DFT results

[HSE06 hybrid DFT] HfTi2Fe3Al6 (space group Imm2): atomic volume = 13.6 Å³/atom